First-principles data

At the MN15-L level, WRh (Pmma) (-1.2% biaxial strain in the (010) plane) shows a density of states N(E) averaged over approximately EF ± 0.2 eV of 0.696 states/eV per atom and a ⟨vF⟩ of 5.479 10⁵ m/s. At the SCAN level, VIr₂Zn (P4/mmm) shows a density of states N(E) averaged over approximately EF ± 0.2 eV of 0.692 states/eV per atom and a ⟨vF⟩ of 5.275 10⁵ m/s.